Hf2NbCo3 [No. 166]
functional: r2SCAN
K_0: 144 GPa

Ti20Mo4N23 [No. 123]
functional: r2SCAN
K_0: 302 GPa